DFT results

Tetrakis(dimethylamido)molybdenum adsorbed on methylated amorphous SiO2 as a model for SiOCH, with 2.8 Si–CH3 nm⁻² and 1.4 OH nm⁻² (1.45 nm² of surface per supercell) was studied in r2SCAN+rVV10 (remark: not checked against measurements; one patch of a glass that a learned potential made; the slab may have a lower form), where its molecular adsorption energy (negative if bound) equals -0.93 eV.
Within rev-vdW-DF2//r2SCAN+rVV10, MoCl5 adsorbed on a full inhibitor layer of benzenethiol (bound by PhSH → C6H5* + S* + ½ H2; 2.0 per nm²) on clean W(110) (1.48 nm² of surface per supercell) (remark: not checked against measurements; the inhibitors move aside, over an unknown barrier) is found to have a molecular adsorption energy (negative if bound) of -1.83 eV.